First-principles data

LiPbMnO$_4$ (Imma, No. 74) by r2SCAN+U → lead 6s occupation number per atom 0.9, band center ε_6s − E$_{VBM}$ of occupied Pb states -7.70 eV, lead 6p occupation number per atom 0.9, band center ε_6p − E$_{VBM}$ of occupied Pb states -4.21 eV, manganese 3d occupation number per atom 4.9, band center ε_3d − E$_{VBM}$ of occupied Mn states -3.65 eV
La$_2$Pt$_4$CuP$_3$ (P$\bar{4}$m2, No. 115) by r2SCAN → reflectivity at 450 nm 42 %, reflectivity at 550 nm 45 %, reflectivity at 633 nm 45 %, reflectivity at 650 nm 45 %
LiSrYS$_3$ (C2/m, No. 12) by r2SCAN → m$_e$*[010] 0.31 m0, m$_e$* along c 0.40 m0, m$_e$* (⊥ bc) 0.99 m0
LiBaLaCl$_6$ (P$\bar{3}$1c, No. 163) by r2SCAN+rVV10 → mean Li Bader volume 3.8 Å³, mean Ba Bader volume 28.1 Å³, mean La Bader volume 20.8 Å³, mean Cl Bader volume 35.8 Å³
Ca$_3$Zn$_9$Ge$_2$ (Immm, No. 71) by r2SCAN → E$_{form}$ -0.26 eV per atom
CaPd2Ga2 (I4/mmm) by r2SCAN → volume 18.7 A^3/atom
AgAu$_2$F$_{12}$ (P$\bar{1}$, No. 2) by r2SCAN+rVV10 shifted to the HSE06 gap → n(0) 1.94, ion-clamped dielectric constant 3.77, real part of the complex refractive index at 589 nm 2.07, birefringence Δn at long wavelengths 0.101, Δn(589 nm) 0.165, optical absorption edge at 1 μm⁻¹ (direct transitions only) 2.46 eV
CaCo$_4$Sn$_2$Ge$_4$ (I$\bar{4}$2m, No. 121) by r2SCAN → stiffness matrix element C$_{11}$ 244 GPa, stiffness matrix element C$_{12}$ 48.4 GPa, stiffness matrix element C$_{13}$ 79.0 GPa, stiffness matrix element C$_{33}$ 227 GPa, stiffness matrix element C$_{44}$ 80.9 GPa, stiffness matrix element C$_{66}$ 41.4 GPa